DFT results

clean Si(001)-(2×1) surface, ε_xx = ε_yy = −1.5%, reaction Ge (adatom) + Si (top layer) → Ge (top layer) + Si (adatom) (incorporation of an adatom), 2.29 nm² surface cell; r²SCAN+rVV10 (remark: not checked against measurements); energy of incorporation, negative when favorable 0.02 eV
clean Si(001)-(2×1) surface, ε_xx = ε_yy = −1.5%, reaction Sn (adatom) + Si (top layer) → Sn (top layer) + Si (adatom) (incorporation of an adatom), 2.29 nm² surface cell; rev-vdW-DF2//r²SCAN+rVV10 (remark: not checked against measurements); energy of incorporation, negative when favorable 0.25 eV
GaN(11-20) surface without adsorbates, reaction Si (adatom) + Ga (top layer) → Si (top layer) + Ga (adatom) (incorporation of an adatom), 1.14 nm² surface cell; r²SCAN+rVV10 (remark: not checked against measurements); energy of incorporation, negative when favorable -2.15 eV
clean Si(001)-(2×1) surface, ε_xx = ε_yy = −1.5%, reaction Bi (adatom) + Si (top layer) → Bi (top layer) + Si (adatom) (incorporation of an adatom), 2.29 nm² surface cell; HSE06-D3(BJ)//r²SCAN+rVV10 (remark: not checked against measurements); energy of incorporation, negative when favorable -0.22 eV
InP(110) surface without adsorbates, reaction Si (adatom) + In (top layer) → Si (top layer) + In (adatom) (incorporation of an adatom), 1.47 nm² surface cell; rev-vdW-DF2//r²SCAN+rVV10 (remark: not checked against measurements); energy of incorporation, negative when favorable -1.41 eV